Calculated properties

crystal; system; theory; d_min(Co-Si) at the Co solute [Å]; d_min(Co-Mo) at the Co solute [Å]; atoms-in-molecules (AIM) charge of the Co solute atom [e]; Hirshfeld spin moment of the Co solute [μB]; cobalt solute atomic volume from Voronoi analysis [Å³]
Co-for-Mo substitution at the (211) twin boundary in C11b MoSi2; lowest-energy site, one solute atom per 0.85 nm²; r²SCAN; 2.40; 2.99; -0.29; 0.00; 13.1